HSE06 hybrid DFT gives S on C's site next to a vacancy of Si in 4H-SiC (P63mc) (4H polytype, charge 0, spin 1, on the hexagonal site of C and the hexagonal site of Si, about Cs symmetry, nucleus: Si with 4 C at 1.82 to 1.92 Å, 3.69 Å from the atom with the most spin, mean of 2 alike) (remark: the isotropic part lacks core polarization) a smallest-magnitude principal value of the ²⁹Si hyperfine tensor of 9.40 MHz, a ²⁹Si A-tensor principal component of second-largest magnitude of 10.6 MHz and a ²⁹Si A-tensor eigenvalue of greatest magnitude of 11.1 MHz.
HSE06 hybrid DFT gives interstitial Be in diamond cubic Si (Fd-3m) (charge +1, spin 1/2, about D3d symmetry, nucleus: Si with 4 Si at 2.35 to 2.37 Å, 4.47 Å from the atom with the most spin, mean of 6 alike) (remark: the isotropic part lacks core polarization) a smallest-magnitude principal value of the ²⁹Si hyperfine tensor of -19.2 MHz, a ²⁹Si A-tensor principal component of second-largest magnitude of -19.9 MHz and a ²⁹Si A-tensor eigenvalue of greatest magnitude of -20.7 MHz.
HSE06 hybrid DFT gives the P_{Si}–Mg_{Si} pair in beta-silicon nitride (charge +1, spin 1, about C1 symmetry, nucleus: Si with 4 N at 1.71 to 1.74 Å, 4.57 Å from the atom with the most spin) (remark: the isotropic part lacks core polarization) a smallest-magnitude principal value of the ²⁹Si hyperfine tensor of 11.9 MHz, a ²⁹Si A-tensor principal component of second-largest magnitude of 12.1 MHz and a ²⁹Si A-tensor eigenvalue of greatest magnitude of 12.7 MHz.
HSE06 hybrid DFT predicts that the Si_{B}–Mg_{B} pair in zinc-blende boron nitride (charge +1, spin 1/2, about Cs symmetry, nucleus: Si with 4 N at 1.65 to 1.69 Å, part of the defect, 4.29 Å from the atom with the most spin) (remark: the isotropic part lacks core polarization) has a smallest-magnitude principal value of the ²⁹Si hyperfine tensor of 0.44 MHz, a ²⁹Si A-tensor principal component of second-largest magnitude of 1.71 MHz and a ²⁹Si A-tensor eigenvalue of greatest magnitude of 1.73 MHz.
HSE06 hybrid DFT predicts that the Y_{Hf}–La_{Hf} pair in zircon-type hafnium silicate (charge 0, spin 1, about C1 symmetry, nucleus: Si with 4 O at 1.60 to 1.62 Å, 6.25 Å from the atom with the most spin) (remark: the defect's images may have set the spin's place; the isotropic part lacks core polarization) has a smallest-magnitude principal value of the ²⁹Si hyperfine tensor of 14.9 MHz, a ²⁹Si A-tensor principal component of second-largest magnitude of 15.3 MHz and a ²⁹Si A-tensor eigenvalue of greatest magnitude of 15.4 MHz.
HSE06 hybrid DFT predicts that the point defect Nb_{Si} in zinc-blende Si0.5Ge0.5 (F-43m) (an ordered alloy, charge -1, spin 1, about Td symmetry, nucleus: Si with 4 Ge at 2.40 Å, 6.79 Å from the atom with the most spin, mean of 12 alike, the lower in isotropic coupling's size of 2 such) (remark: the isotropic part lacks core polarization) has a smallest-magnitude principal value of the ²⁹Si hyperfine tensor of -0.55 MHz, a ²⁹Si A-tensor principal component of second-largest magnitude of -0.55 MHz and a ²⁹Si A-tensor eigenvalue of greatest magnitude of -0.67 MHz.